According to PET-OMat-S (machine-learned potential), C2WZr (P-6m2, No. 187) (-2% (0001) biaxial strain) (remark: without LO-TO splitting) has a highest phonon wavenumber at q = 0 (without LO–TO splitting) of 739 cm^-1.
According to TPSS, C6Ta4TiW (P3m1, No. 156) (remark: doubtful: it includes the strain energy of another functional's geometry) has a formation energy from the elements of -0.63 eV atom⁻¹.
According to DFT (PBE), Bi2GeS2Te2 (I-4m2, No. 119) has a formation energy from the elements of -0.08 eV atom⁻¹.
At the DFT (PBEsol) level, ferroelectric orthorhombic hafnium(IV) oxide (+2% biaxial (001) strain at constant perpendicular cell length) shows a mean nearest-neighbour distance of 2.070 Å, a minimum first-shell coordination distance d_min of Hf of 2.046 Å and a longest Hf bond length in the first coordination shell of 2.309 Å.
According to r2SCAN meta-GGA, CdHgSeTe (P3m1) has a lowest zone-center optical phonon frequency (negative if imaginary) of 21.18 cm^-1.
Experimentally, PbTiO3 (Pm-3m) has a = 3.96 Å (cubic perovskite). Experimentally, PbTiO3 (P4mm) has a density of 7.9 g/cm³ (single crystal). According to DFT (PBE), cubic lead(II) titanate (starting symmetry: Pmmm) has a ρ of 8.082 g cm⁻³, a mean nearest-neighbour distance of 2.146 Å, an a-axis length of 3.964 Å and a minimum distance from Pb to any other atom of 2.803 Å.
According to DFT (PBEsol), C4FeZn3 (Immm, No. 71) has an a-axis length of 3.488 Å, a lattice parameter b of 4.290 Å, a lattice parameter c of 10.48 Å, a ρ of 6.354 g cm⁻³, a mean nearest-neighbour distance of 1.761 Å and a minimum first-shell coordination distance d_min of Zn of 2.181 Å.
At the DFT (PBE) level, Al2BiO6Sc (P-3m1, No. 164) shows a mh* (harmonic average over directions) of 1.287 m0.
According to PBE+U, Co3Cs2F12Ti (C2/m, No. 12) has a largest local magnetic moment (spin contribution) of 2.780 μB.
According to r2SCAN meta-GGA, NbO5V (Cm, No. 8) (shear strain of +4.5% between the [010] and [100] directions) has an electron effective mass of 1.50 m0.
At the DFT (PBEsol) level, lithium tetrathiophosphate (I-42m, No. 121) ([110] axis strained uniaxially by -2%) shows an E(ε) − E(0) of 0.688 meV per atom and a σ (uniaxial, tension positive) of -0.586 GPa.
According to PBE+U, Ba2ReCrO6 (I4/mmm) has a net magnetization of 0.00 μ_B/atom.